Calculated properties

At the rigid-ion Morse (force field) level, ilmenite-type calcium stannate (+0.75% shear strain between [0001] and [1-100]) shows a ΔE vs. the undeformed cell of 0.150 meV atom⁻¹ and a shear stress of 0.477 GPa.
At the rev-vdW-DF2 level, Ag2PdSe2 in Cmc21 shows a calculated energy gap of 0.0 eV.
At the r2SCAN meta-GGA level, VRh in Cmmm (-3% biaxial strain in the (001) plane) shows a lattice constant a of 5.566 Å, a unit cell dimension b of 6.500 Å, a lattice parameter c of 2.872 Å, a crystal density of 9.835 g/cm3, a mean nearest-neighbour (NN) spacing of 2.440 Å and a d_min(Rh–first shell) of 2.595 Å.
At the HSE06 hybrid DFT level, In4Al3P6Sb in R3m (on the lattice of In4Ga3P6Sb) shows a calculated energy gap of 1.2 eV.
According to rVV10, C8H10Se4 in P2_1 has a CBM effective mass of 3.91 m₀.
At the mBJ level, Sb4Ta2O11 in P-1 (remark: doubtful) shows a CBM effective mass of 1.09 m₀.
According to DFT (PBEsol), Co2Pt2Ni3 in R-3m has a calculated energy gap of 0.0 eV.
According to r2SCAN meta-GGA, CuV3O8 in C2/m (remark: doubtful) has a d_min(Cu–first shell) of 1.889 Å and a maximum first-shell Cu–neighbour separation r_max of 1.889 Å.
At the HSE06 hybrid DFT level, RbKCu4Cl4I2 in Pm (+1.5% biaxial strain in the (100) plane) shows a calculated energy gap of 3.4 eV.
According to G0W0+BSE, Al2SeSCl2 in Pm (+2.4% uniaxial strain along [010]) has an optical transition energy (median) of 8.647 eV.
According to HSE06 hybrid DFT, Y3ScGeBiTe2 in Pm has a calculated energy gap of 0.0 eV.
According to HSE06 hybrid DFT, VMoB3 in Amm2 (Amm2 order with 39% unlike pairs) has a mean density of states in a window of roughly ±0.4 eV centred on E_F of 0.291 states/eV per atom.